Computed values

Task: estimate the r2SCAN meta-GGA result for B substituting for Si at the coincidence interface of tetragonal MoSi2(110) with Si-terminated 3C-SiC(111) (one solute atom per 0.71 nm², matched at 4:9 surface cells, rotated by 0.1°, SiC strained by -2% and -2.3%) (remark: this method missed its lab check; an idealized interface, with no sites tried inside the SiC).
Answer: change in Griffith work of interfacial separation per solute atom (Rice-Wang, negative if embrittling), solute on the MoSi2 fracture surface 0.15 eV and change in work of separation per unit area, solute on the MoSi2 fracture surface 0.03 J/m^2

Task: estimate the DFT (PBEsol) result for W replacing Si at the (011) twin boundary in NiSi with the MnP structure (one segregated atom for every 0.66 nm² of boundary) (remark: not checked against measurements).
Answer: Rice-Wang strengthening energy per solute atom (positive = strengthening, negative = embrittling), solute in its most stable site on either fracture surface -0.56 eV

Q: What does r2SCAN meta-GGA give for CuAl2 (θ phase) (211) twin boundary with S on Al sites (one segregated atom for every 0.74 nm² of boundary) (remark: not checked against measurements)?
A: The Rice-Wang ΔW_sep per solute, no solute migration to a better surface site after cleavage (< 0 embrittling) is -1.11 eV, the change in ideal work of separation per area, solute remaining where cleavage leaves it is -0.24 J/m^2 and the FS segregation energy of the solute from a substitutional site in bulk CuAl2, solute remaining at the site exposed by cleavage (negative = bound) is -1.48 eV.

Task: estimate the r2SCAN meta-GGA result for boron substituted for silicon at the (112)[1-10] symmetrical tilt grain boundary in C11b-structured MoSi2 (one segregated atom for every 0.82 nm² of boundary) (remark: not checked against measurements).
Answer: Rice-Wang strengthening energy per solute atom (positive = strengthening, negative = embrittling), solute in its most stable site on either fracture surface 0.74 eV, change in ideal work of separation per area, solute in its most stable free-surface site on either side 0.14 J/m^2 and ΔE_seg,surf vs substitutional site in bulk MoSi2, most stable site on either fracture surface, negative if bound -0.60 eV

Q: What does r2SCAN meta-GGA give for interstitial O at the Σ5 (310)[001] symmetric tilt grain boundary in IrAl with the CsCl structure (one segregated atom for every 0.85 nm² of boundary) (remark: not checked against measurements)?
A: The Rice-Wang strengthening energy per solute atom (positive = strengthening, negative = embrittling), solute in its most stable site on either fracture surface is -1.23 eV, the change in ideal work of separation per area, solute in its most stable free-surface site on either side is -0.23 J/m^2 and the E(solute at its most stable site on either fracture surface) − E(solute on an interstitial site in bulk IrAl) is -4.45 eV.

Task: estimate the r2SCAN+rVV10 result for interstitial N at the coincidence interface of Al-terminated θ-CuAl2(001) with two sheets of graphene (area per solute 1.08 nm², commensurate at 3:20 surface cells, twist angle of 15°, in-plane strains of 3.5% and -0.4% in the graphene) (remark: the same calculation in r2SCAN missed its lab check; an idealized interface, with no sites tried inside the graphene; may not be fully relaxed).
Answer: Rice-Wang strengthening potency per solute atom for solute remaining on graphene after fracture (negative for an embrittler) 5.48 eV and change in the work of separation per area (solute on the graphene fracture surface) 0.82 J/m²

Q: What does RPBE give for manganese atom replacing ruthenium at the Σ3 [1-10](111) symmetric tilt grain boundary in RuAl of CsCl type (one segregated atom for every 0.62 nm² of boundary) (remark: not checked against measurements; the fracture surfaces are metastable)?
A: The Rice-Wang strengthening energy per solute atom (positive = strengthening, negative = embrittling), solute in its most stable site on either fracture surface is -0.98 eV.

Q: What does DFT (PBEsol) give for silver at the asymmetric Σ9 (111)/(-1-15)[1-10] tilt boundary in face-centered cubic copper (one segregated atom for every 1.00 nm² of boundary) (remark: only its sign in r2SCAN was checked against measurements)?
A: The Rice-Wang ΔW_sep per solute, no solute migration to a better surface site after cleavage (< 0 embrittling) is -0.12 eV.

Task: estimate the DFT (PBEsol) result for S at the Σ5 (001) twist grain boundary in bcc Mo (one segregated atom for every 0.99 nm² of boundary) (remark: only its sign in r2SCAN was checked against measurements).
Answer: Rice-Wang strengthening energy per solute atom (positive = strengthening, negative = embrittling), solute in its most stable site on either fracture surface -2.19 eV

Task: estimate the RPBE result for P solute at the Σ9(114)[1-10] STGB in fcc Rh (one segregated atom for every 1.23 nm² of boundary) (remark: only its sign in r2SCAN was checked against measurements; the fracture surfaces are metastable).
Answer: Rice-Wang ΔW_sep per solute, no solute migration to a better surface site after cleavage (< 0 embrittling) -0.68 eV

Q: What does RPBE give for substitutional Co at the Al site of the Σ5 (310)[001] symmetric tilt grain boundary in CsCl-type NiAl (one segregated atom for every 0.78 nm² of boundary) (remark: not checked against measurements)?
A: The Rice-Wang strengthening energy per solute atom (positive = strengthening, negative = embrittling), solute in its most stable site on either fracture surface is 0.31 eV.

Q: What does r2SCAN meta-GGA give for S substituting for Cu at the coincidence interface of Al-terminated θ-CuAl2(001) with TiN(001) (area per solute 0.72 nm², supercell with 1:4 surface cells, rotation angle 0°, in-plane strains in TiN of 0.3% and 0.3%) (remark: this method missed its lab check; an idealized interface, with no sites tried inside the TiN)?
A: The change in Griffith work of interfacial separation per solute atom (Rice-Wang, negative if embrittling), solute on the CuAl2 fracture surface is -1.72 eV and the change in work of separation per unit area, solute on the CuAl2 fracture surface is -0.38 J/m^2.

Task: estimate the DFT (PBEsol) result for Mg solute at the (10-11)[1-210] symmetrical tilt grain boundary in hcp Ru (one segregated atom for every 0.66 nm² of boundary) (remark: only its sign in r2SCAN was checked against measurements).
Answer: Rice-Wang ΔW_sep per solute, no solute migration to a better surface site after cleavage (< 0 embrittling) -1.33 eV

Task: estimate the RPBE result for Cl in place of Sc at the Σ = 3 (112) symmetric tilt grain boundary (tilt axis [1-10]) in L1_2 Al3Sc (one segregated atom for every 1.64 nm² of boundary) (remark: not checked against measurements; the cut leaves faces that lie above the crystal's plain ones).
Answer: Rice-Wang strengthening energy per solute atom (positive = strengthening, negative = embrittling), solute in its most stable site on either fracture surface -2.58 eV

Q: What does RPBE give for O at the coincidence interface of Mo(110) with β-Si3N4(0001) (one solute atom per 1.05 nm², matched at 15:2 surface cells, rotated by 19.5°, Si3N4 strained by 3.6% and 1.5%) (remark: the same calculation in r2SCAN missed its lab check; an idealized interface, with no sites tried inside the Si3N4; the fracture surfaces are metastable; includes a transfer of charge that parted faces wouldn't have)?
A: The change in Griffith work of interfacial separation per solute atom (Rice-Wang, negative if embrittling), solute on the Si3N4 fracture surface is 1.63 eV.

Q: What does DFT (PBEsol) give for S substituting for Ru at the coincidence interface of RuAl(110) with Ti-terminated TiN(111) (one solute atom per 1.64 nm², matched at 13:21 surface cells, rotated by 11.3°, TiN strained by 1.7% and -1.2%) (remark: the same calculation in r2SCAN missed its lab check; an idealized interface, with no sites tried inside the TiN; the conductor would break within itself first)?
A: The change in Griffith work of interfacial separation per solute atom (Rice-Wang, negative if embrittling), solute on the TiN fracture surface is -2.96 eV.

Task: estimate the r2SCAN meta-GGA result for indium at the coincidence-lattice interface of copper (111) with the tantalum-terminated (0001) face of WC-type TaN (area per solute 0.66 nm², supercell with 4:3 surface cells, rotation angle 30°, in-plane strains in TaN of -0.6% and -0.6%) (remark: this method missed its lab check; an idealized interface, with no sites tried inside the TaN; the host has moments that may be an artifact; the conductor would break within itself first).
Answer: free-surface minus interface segregation energy per solute atom (Rice-Wang, negative = embrittling), with the solute on the Cu fracture surface -1.17 eV and work of separation with solute minus that without, per area (solute on the Cu side of the fracture) -0.28 J/m^2

Task: estimate the DFT (PBEsol) result for B occupying Si sites at the coincidence-lattice interface of tetragonal MoSi2(110) against Ta-terminated TaN(0001) (WC structure) (area per solute 0.71 nm², supercell with 4:9 surface cells, rotation angle 0.1°, in-plane strains in TaN of 2.8% and 2.5%) (remark: the same calculation in r2SCAN missed its lab check; an idealized interface, with no sites tried inside the TaN; the conductor would break within itself first).
Answer: change in Griffith work of interfacial separation per solute atom (Rice-Wang, negative if embrittling), solute on the TaN fracture surface 0.77 eV

Task: estimate the r2SCAN+rVV10 result for C at the coincidence interface of Ru(0001) with two sheets of graphene (one solute atom per 0.82 nm², matched at 13:16 surface cells, rotated by 13.9°, graphene strained by -1% and -1%) (remark: the same calculation in r2SCAN missed its lab check; an idealized interface, with no sites tried inside the graphene; may not be fully relaxed).
Answer: Rice-Wang strengthening potency per solute atom for solute remaining on graphene after fracture (negative for an embrittler) 5.11 eV and change in the work of separation per area (solute on the graphene fracture surface) 1.00 J/m²

Q: What does r2SCAN meta-GGA give for interstitial N at the coincidence interface of Si-terminated CoSi2(111) with N-terminated wurtzite AlN(000-1) (area per solute 1.10 nm², supercell with 9:13 surface cells, rotation angle 13.9°, in-plane strains in AlN of 0.7% and 0.7%) (remark: this method missed its lab check; an idealized interface, with no sites tried inside the AlN; the conductor would break within itself first)?
A: The change in Griffith work of interfacial separation per solute atom (Rice-Wang, negative if embrittling), solute on the CoSi2 fracture surface is 1.01 eV and the change in work of separation per unit area, solute on the CoSi2 fracture surface is 0.15 J/m^2.

Q: What does r2SCAN meta-GGA give for interstitial N at the coincidence interface of Al3Sc(111) with Ti(0001) (one solute atom per 0.87 nm², matched at 1:4 surface cells, rotated by 0°, Ti strained by -1.6% and -1.6%) (remark: this method missed its lab check; an idealized interface, with no sites tried inside the Ti; a lower, rearranged form isn't counted; the conductor would break within itself first)?
A: The change in Griffith work of interfacial separation per solute atom (Rice-Wang, negative if embrittling), solute on the Al3Sc fracture surface is 1.01 eV and the change in work of separation per unit area, solute on the Al3Sc fracture surface is 0.19 J/m^2.

Task: estimate the r2SCAN meta-GGA result for Co at the Σ5 (310)[001] symmetric tilt grain boundary in fcc Ir (one solute atom per 0.94 nm²) (remark: only its sign was checked against measurements).
Answer: Rice-Wang strengthening energy per solute atom (positive = strengthening, negative = embrittling), solute in its most stable site on either fracture surface -0.68 eV and change in ideal work of separation per area, solute in its most stable free-surface site on either side -0.12 J/m^2

Q: What does r2SCAN meta-GGA give for Si substituting for Rh at the Σ5 (310)[001] symmetric tilt grain boundary in CsCl-type RhAl (one solute atom per 0.84 nm²) (remark: not checked against measurements)?
A: The Rice-Wang strengthening energy per solute atom (positive = strengthening, negative = embrittling), solute in its most stable site on either fracture surface is -1.01 eV, the change in ideal work of separation per area, solute in its most stable free-surface site on either side is -0.19 J/m^2 and the ΔE_seg,surf vs substitutional site in bulk RhAl, most stable site on either fracture surface, negative if bound is -3.61 eV.

Task: estimate the DFT (PBEsol) result for the CoSi2(111)/3C-SiC(111) coincidence interface (Si/Si termination) containing interstitial C (area per solute 1.10 nm², supercell with 9:13 surface cells, rotation angle 13.9°, in-plane strains in SiC of 1.5% and 1.5%) (remark: the same calculation in r2SCAN missed its lab check; an idealized interface, with no sites tried inside the SiC; includes a transfer of charge that parted faces wouldn't have).
Answer: change in Griffith work of interfacial separation per solute atom (Rice-Wang, negative if embrittling), solute on the SiC fracture surface -0.13 eV

Q: What does r2SCAN meta-GGA give for S_Al substitutional defect at the coincidence-site interface of Al3Sc(111) and N-terminated WC-structured TaN(0001) (area per solute 0.87 nm², supercell with 1:4 surface cells, rotation angle 0°, in-plane strains in TaN of -1.6% and -1.6%) (remark: this method missed its lab check; an idealized interface, with no sites tried inside the TaN; the fracture surfaces are metastable; the conductor would break within itself first)?
A: The change in Griffith work of interfacial separation per solute atom (Rice-Wang, negative if embrittling), solute on the Al3Sc fracture surface is -1.25 eV and the change in work of separation per unit area, solute on the Al3Sc fracture surface is -0.23 J/m^2.

Q: What does DFT (PBEsol) give for interfacial N in the Ru(0001)/β-Si3N4(0001) coincidence-lattice supercell (area per solute 1.58 nm², supercell with 25:3 surface cells, rotation angle 30°, in-plane strains in Si3N4 of 2.6% and 2.6%) (remark: the same calculation in r2SCAN missed its lab check; an idealized interface, with no sites tried inside the Si3N4)?
A: The free-surface minus interface segregation energy per solute atom (Rice-Wang, negative = embrittling), with the solute on the Ru fracture surface is -1.00 eV.

Task: estimate the RPBE result for C on the Si site at the Σ11 (113)[1-10] symmetric tilt grain boundary in fluorite CoSi2 (one segregated atom for every 0.94 nm² of boundary) (remark: not checked against measurements; the fracture surfaces are metastable).
Answer: Rice-Wang strengthening energy per solute atom (positive = strengthening, negative = embrittling), solute in its most stable site on either fracture surface -0.44 eV

Task: estimate the DFT (PBEsol) result for Al-site Mn at the coincidence interface of Al3Sc(111) on O-terminated α-quartz SiO2(0001) (area per solute 0.87 nm², supercell with 3:4 surface cells, rotation angle 30°, in-plane strains in SiO2 of 1.7% and 1.7%) (remark: the same calculation in r2SCAN missed its lab check; an idealized interface, with no sites tried inside the SiO2; the partner has distorted; a lower structure may exist; the conductor would break within itself first; the fracture surfaces are metastable; the bare oxygen-rich face may have a lower form).
Answer: change in Griffith work of interfacial separation per solute atom (Rice-Wang, negative if embrittling), solute on the Al3Sc fracture surface 0.21 eV

Q: What does r2SCAN meta-GGA give for chlorine substituted for tungsten at the (112)[1-10] symmetrical tilt grain boundary in C11b-structured WSi2 (one segregated atom for every 0.82 nm² of boundary) (remark: not checked against measurements)?
A: The Rice-Wang strengthening energy per solute atom (positive = strengthening, negative = embrittling), solute in its most stable site on either fracture surface is -4.61 eV, the change in ideal work of separation per area, solute in its most stable free-surface site on either side is -0.90 J/m^2 and the ΔE_seg,surf vs substitutional site in bulk WSi2, most stable site on either fracture surface, negative if bound is -6.53 eV.

Task: estimate the DFT (PBEsol) result for Ni at the coincidence interface of Rh(111) with Ti-terminated TiN(111) (one solute atom per 1.00 nm², matched at 16:13 surface cells, rotated by 13.9°, TiN strained by -0.4% and -0.4%) (remark: the same calculation in r2SCAN missed its lab check; an idealized interface, with no sites tried inside the TiN; the conductor would break within itself first).
Answer: change in Griffith work of interfacial separation per solute atom (Rice-Wang, negative if embrittling), solute on the TiN fracture surface 0.31 eV

Task: estimate the r2SCAN meta-GGA result for copper at the coincidence-lattice interface of iridium (111) with the nitrogen-terminated (111) face of TiN (area per solute 1.02 nm², supercell with 16:13 surface cells, rotation angle 13.9°, in-plane strains in TiN of 0.8% and 0.8%) (remark: this method missed its lab check; an idealized interface, with no sites tried inside the TiN).
Answer: free-surface minus interface segregation energy per solute atom (Rice-Wang, negative = embrittling), with the solute on the Ir fracture surface -1.09 eV and work of separation with solute minus that without, per area (solute on the Ir side of the fracture) -0.17 J/m^2

Task: estimate the RPBE result for B substituting for Si at the tetragonal WSi2(110)/Ti-terminated TiN(111) coincidence interface (area per solute 0.71 nm², supercell with 4:9 surface cells, rotation angle 0.2°, in-plane strains in TiN of 1.2% and 0.4%) (remark: the same calculation in r2SCAN missed its lab check; an idealized interface, with no sites tried inside the TiN; the conductor would break within itself first).
Answer: change in Griffith work of interfacial separation per solute atom (Rice-Wang, negative if embrittling), solute on the WSi2 fracture surface 0.71 eV